Task: estimate the DFT (PBE) result for CaMgCu2As2 (space group P-3m1).
Answer: net magnetic moment 0.00 μB/atom

Task: estimate the r2SCAN+rVV10 result for K3TaSe5 (space group P63/m).
Answer: net magnetic moment 0.00 μB/atom

Task: estimate the hybrid DFT (HSE06) result for TaBiRa2O6 (space group R-3, rhombohedral).
Answer: net magnetic moment 0.00 μB/atom

Task: estimate the DFT (r2SCAN) result for Mg2Ca3Si2B12 (space group I4/mmm, tetragonal).
Answer: net magnetic moment 0.00 μB/atom

Task: estimate the DFT (r2SCAN) result for M'-TaDyO4 (remark: 4f moments left out).
Answer: net magnetic moment 0.00 μB/atom

Q: What does r2SCAN+U give for La2MnFeO6 (space group P21/c)?
A: The net magnetic moment is 0.00 μB/atom.

Task: estimate the DFT (r2SCAN) result for Hf2IrCu (space group Fm-3m).
Answer: net magnetic moment 0.00 μB/atom

Q: What does r2SCAN+rVV10 give for Li3TeO4H (space group P21/m, monoclinic)?
A: The net magnetic moment is 0.00 μB/atom.

Task: estimate the r2SCAN+rVV10 result for BeSe2O5 (space group C2/c, monoclinic).
Answer: net magnetic moment 0.00 μB/atom

Task: estimate the DFT (r2SCAN) result for Li2CuAs (space group P63/mmc).
Answer: net magnetic moment 0.00 μB/atom

Task: estimate the DFT (r2SCAN) result for BePaGe (space group I41md, tetragonal).
Answer: net magnetic moment 0.21 μB/atom

Task: estimate the DFT (r2SCAN) result for Ni3CaO6 (space group C2/m, monoclinic).
Answer: net magnetic moment 0.00 μB/atom

Q: What does DFT (r2SCAN) give for HfYO2N (space group P212121, orthorhombic)?
A: The net magnetic moment is 0.00 μB/atom.

Q: What does DFT (r2SCAN) give for AuPdMn (space group Imm2, orthorhombic)?
A: The net magnetic moment is 0.00 μB/atom.

Q: What does DFT (r2SCAN) give for Li4SeO5 (space group I4/m, tetragonal)?
A: The net magnetic moment is 0.00 μB/atom.

Task: estimate the DFT (r2SCAN) result for Fe7Mn2Li7O16 (space group P1, triclinic).
Answer: net magnetic moment 0.16 μB/atom

Task: estimate the DFT (PBE) result for AuNa6Te2F (space group Fm-3m, cubic).
Answer: net magnetic moment 0.00 μB/atom

Task: estimate the r2SCAN+rVV10 result for ThTe2I2 (space group C2/m, monoclinic).
Answer: net magnetic moment 0.00 μB/atom

Q: What does DFT (r2SCAN) give for NbLaC2 (space group P63/mmc, hexagonal)?
A: The net magnetic moment is 0.00 μB/atom.

Q: What does DFT (PBE) give for Ag2MgGd (space group Fm-3m, cubic)?
A: The net magnetic moment is 0.00 μB/atom.

Task: estimate the r2SCAN+rVV10 result for PbRbBr3 (space group P-1, triclinic).
Answer: net magnetic moment 0.00 μB/atom

Q: What does r2SCAN+D4 give for SiOCl2 (space group P-1)?
A: The net magnetic moment is 0.00 μB/atom.

Q: What does DFT (r2SCAN) give for BiEuBa2O6 (space group R-3, rhombohedral) (remark: the magnetic order is undecided)?
A: The net magnetic moment is 0.60 μB/atom.

Q: What does DFT (r2SCAN) give for HfInRb3O5 (space group C2/m, monoclinic)?
A: The net magnetic moment is 0.00 μB/atom.